We ran LAK on r2SCAN geometries on an O atom (bonded to 1 In, 1 Ga and 2 Zn; 3.28 Å from the defect) at interstitial H (charge -1; as H on metal; nearest metals Zn at 1.7 Å, Zn at 1.8 Å, Ga at 3.0 Å, Ga at 3.0 Å and Zn at 3.2 Å) in a-InGaZnO4 (remark: such values missed their lab check; a learned potential made the glass; usually not the lowest form at this charge; the sign means little, as η is near 1) and found that its ¹⁷O quadrupolar coupling constant C_Q is -2.88 MHz.